First-principles data

CdK₂SiS₃Te [Cm, No. 8] by HSE06 hybrid DFT -> average K-site bond length (4 nearest neighbors) 3.222 Å
MgKBO₃ [C2/c, No. 15] by r2SCAN meta-GGA -> average K-site bond length (4 nearest neighbors) 2.735 Å